Simulation summary

CaNiSi2O6 in C2/c by HSE => Eg (HSE06) 5.98 eV
2H-BaCoO3 in P63/mmc, #194 by HSE => Eg (HSE06) 2.70 eV